First-principles data

Task: estimate the rev-vdW-DF2//r²SCAN+rVV10 result for the reaction ZrCl* + 3 F* → Zr vacancy + ZrF3Cl(g) at a top Zr atom (originally bonded to 6 F; already out on the surface, 6.4 Å from its lattice site) on fluorinated monoclinic ZrO2(-111), with 18.0 F per nm² (in a rebuilt form of the surface, 1.33 nm² cell) (remark: not checked against measurements; the surface has many rebuilt forms, and lower ones may exist; the surface is metastable, as it has a lower form).
Answer: energy change on desorption of the etch product 1.98 eV